First-principles data

[rev-vdW-DF2] SnHgSeTe (Pmn21): calculated density = 7.407 g/cc, avg. NN distance r_NN = 2.819 Å, a = 4.493 Å, length of lattice vector b = 11.58 Å, length of lattice vector c = 4.532 Å, mean bond length between the Hg site and its 3 nearest neighbours = 2.750 Å
[r2SCAN] CaGa₂Se₄ (I4̄): calculated density = 4.403 g/cc, avg. NN distance r_NN = 2.484 Å, a = 6.609 Å, length of lattice vector c = 8.554 Å, mean bond length between the Ca site and its 4 nearest neighbours = 2.969 Å; vs experimental value: CaGa2Se4 (BaIn2Se4 type, Fddd): density = 4.68 g/cm³ (directly measured density)
[r2SCAN] rock-salt GeSe (Fm-3m): calculated density = 5.684 g/cc, avg. NN distance r_NN = 2.808 Å, a = 5.616 Å, mean bond length between the Se site and its 6 nearest neighbours = 2.808 Å; vs experimental value: a = 5.73 Å (high-temperature cubic B1); GeSe (orthorhombic, Pnma): density = 5.6 g/cm³ (298 K)
[PBE] CuAl₃ (P4/mmm): calculated density = 3.965 g/cc, avg. NN distance r_NN = 2.674 Å, a = 2.801 Å, length of lattice vector c = 7.711 Å, d_min(Cu–any atom) = 2.631 Å
[PBEsol] BaSr₂Sn₃O₉ (P4/mmm): calculated density = 6.603 g/cc, avg. NN distance r_NN = 2.205 Å, a = 4.084 Å, length of lattice vector c = 12.25 Å, mean bond length between the Sn site and its 6 nearest neighbours = 2.042 Å
[r2SCAN] Be₃HgO₄ (I4̄2m): calculated density = 6.743 g/cc, avg. NN distance r_NN = 1.751 Å, a = 4.255 Å, length of lattice vector c = 7.935 Å, mean bond length between the Hg site and its 4 nearest neighbours = 2.151 Å
[PBEsol] Mg₂Sn₃O₅ (R3m): calculated density = 5.306 g/cc, avg. NN distance r_NN = 2.114 Å, a = 3.281 Å, length of lattice vector c = 48.83 Å, mean bond length between the Sn site and its 4 nearest neighbours = 2.311 Å
[PBEsol] Ga₅Sb₄Bi (Cm): calculated density = 5.938 g/cc, avg. NN distance r_NN = 2.652 Å, a = 7.539 Å, length of lattice vector b = 4.369 Å, length of lattice vector c = 17.91 Å, conventional-cell β = 98.02 deg
[r2SCAN+rVV10] ordered Si₀.₅Ge₂.₅C (P3m1): calculated density = 4.768 g/cc, avg. NN distance r_NN = 2.163 Å, a = 3.721 Å, length of lattice vector c = 12.06 Å, mean bond length between the Si site and its 4 nearest neighbours = 2.342 Å
[PBEsol] La2ZnSiO6 (P4/mmm): calculated density = 6.957 g/cc, avg. NN distance r_NN = 1.987 Å, a = 3.819 Å, length of lattice vector c = 7.649 Å, mean bond length between the Zn site and its 4 nearest neighbours = 1.909 Å
[PBE] ScGaN2 (R-3m): calculated density = 5.562 g/cc, avg. NN distance r_NN = 2.188 Å, a = 3.142 Å, length of lattice vector c = 14.95 Å, mean bond length between the Ga site and its 6 nearest neighbours = 2.176 Å
[PBEsol] rutile CoF₂: calculated density = 4.696 g/cc, a = 4.652 Å; vs experimental value: density = 4.46 g/cm³ (298 K), a = 4.695, c = 3.179 Å (rutile)
[PBEsol] LiFeAs2O7 (C2): calculated density = 4.176 g/cc, avg. NN distance r_NN = 1.755 Å, a = 6.664 Å, length of lattice vector b = 8.336 Å, length of lattice vector c = 4.790 Å, conventional-cell β = 104.0 deg
[PBE] ordered AlP₀.₅As₀.₂₅Sb₀.₂₅ (Pm): calculated density = 3.216 g/cc, avg. NN distance r_NN = 2.437 Å, a = 7.020 Å, length of lattice vector b = 4.062 Å, length of lattice vector c = 7.032 Å, conventional-cell β = 109.3 deg
[PBEsol] Ca3In3CdPb (R-3m): calculated density = 5.918 g/cc, avg. NN distance r_NN = 3.309 Å, a = 6.948 Å, length of lattice vector c = 15.79 Å, mean bond length between the In site and its 12 nearest neighbours = 3.392 Å
[PBE] rock-salt PbSe, -1.6% biaxial strain in the (001) plane: calculated density = 8.159 g/cc, avg. NN distance r_NN = 3.057 Å, shortest Se–neighbor distance in the first coordination shell = 3.057 Å, d_max from Se to its first coordination shell = 3.117 Å, lattice strain perpendicular to the (001) planes = 0.344 %; vs experimental value: unstrained PbSe (clausthalite, Fm-3m): density = 8.1 g/cm³ (288 K)